formula  space group  method  result
Sr4Zr3TiO12  P-1  r²SCAN  elastic constant (C44) 95.5 GPa; elastic constant (C55) 93.5 GPa; elastic constant (C66) 88.6 GPa; elastic constant (C14) 0.1 GPa; elastic constant (C15) 1.3 GPa; elastic constant (C16) 0.7 GPa
monoclinic CoCaF5  No. 15  r²SCAN+U  shear modulus 31.6 GPa; Young's modulus 83.7 GPa; Poisson ratio 0.32; density 3.24 g/cm³; hydrostatic bulk modulus 78.5 GPa; universal anisotropy index 4.6
Nb2V3Ru  R-3m  r²SCAN  interband ε2 (3 eV) 22; interband ε2 (5 eV) 13
monoclinic PuCu2Rb2Te4  No. 12  r²SCAN+rVV10  computed band gap with spin-orbit coupling 0.00 eV
hexagonal Al6Y2La  No. 191  r²SCAN  bulk modulus 71 GPa
tetragonal Sn2Ag2Y  No. 139  r²SCAN  formation energy -0.3 eV/atom
orthorhombic Mo2O3F  No. 63  r²SCAN+U  volume 12 Å³/atom
tetragonal Ga2InZn2  No. 127  r²SCAN  reflectance (450 nm) 93 %; reflectance (550 nm) 93 %; reflectance (633 nm) 93 %; reflectance (650 nm) 93 %
tetragonal Ga8FeY2  No. 123  r²SCAN  largest spin moment within a sphere 2.05 μB
Re7B3  P63mc  r²SCAN  resistivity times mean free path along worst axis 16.7 ×10⁻¹⁶ Ω m²
tetragonal FeLaNaO4  No. 107  r²SCAN+U  volume 12 Å³/atom
hexagonal Ru3ThB2  No. 191  r²SCAN  elastic constant (C11) 425 GPa; elastic constant (C12) 180 GPa; elastic constant (C13) 144 GPa; elastic constant (C33) 404 GPa; elastic constant (C44) 87.0 GPa
monoclinic PtBa8O2  No. 12  r²SCAN+rVV10  mean Bader basin volume (Ba) 56.6 Å³; mean Bader basin volume (Pt) 47.7 Å³; mean Bader basin volume (O) 19.3 Å³
tetragonal Ru2CaC2  No. 139  r²SCAN  bulk modulus 117 GPa
tetragonal Ni12Fe3V  No. 123  r²SCAN  electrons per atom (filled shells, V 3d) 4.0; band centre from the Fermi level (filled shells, V 3d) -2.84 eV; electrons per atom (filled shells, Fe 3d) 6.5; band centre from the Fermi level (filled shells, Fe 3d) -3.88 eV; electrons per atom (filled shells, Ni 3d) 8.8; band centre from the Fermi level (filled shells, Ni 3d) -2.47 eV
monoclinic TaHgI6  No. 12  r²SCAN+rVV10 shifted to the HSE06 gap  refractive index at 589 nm (at 55° from a) 0.44; refractive index at 589 nm (along b) 3.01; refractive index at 589 nm (at 34° from c) 3.32
tetragonal PtRhNi6  No. 123  r²SCAN  interband ε2 (3 eV) 11; interband ε2 (5 eV) 4.9
Y2SiB3  Fmmm  r²SCAN  formation energy -0.7 eV/atom
RbNaThBr6  P-31c  r²SCAN+rVV10  electron density of states mass 35 m_e; effective density of conduction states at 300 K 5.2e+21 per cm³; distance to the next conduction band 0.00 eV; hole mass 13 m_e; hole density of states mass 21 m_e; effective density of valence states at 300 K 2.4e+21 per cm³
monoclinic ScAg3Y2S6  No. 12  r²SCAN  hydrostatic bulk modulus 18.6 GPa
orthorhombic MoTiGe  No. 62  r²SCAN  permittivity at 633 nm (ε1) 5.6; permittivity at 633 nm (ε2) 27
monoclinic Zn2Eu2As3  No. 12  r²SCAN  elastic constant (C44) 47.2 GPa; elastic constant (C55) 39.4 GPa; elastic constant (C66) 34.3 GPa; elastic constant (C15) -8.1 GPa; elastic constant (C25) 4.2 GPa; elastic constant (C35) -5.5 GPa
monoclinic Ca6As2PN  No. 14  HSE06  computed least direct gap 1.88 eV; computed band gap with spin-orbit coupling 1.87 eV
FeRhPd2  P4mm  r²SCAN  unscreened plasma energy of free electrons 6.07 eV; least unscreened plasma energy over polarisations 4.74 eV; lowest plasmon 8.35 eV; plasmonic quality −ε1/ε2 at 633 nm 0.44; sunlight absorbed by an opaque piece 30 %; daylight through a 10 nm film 18 %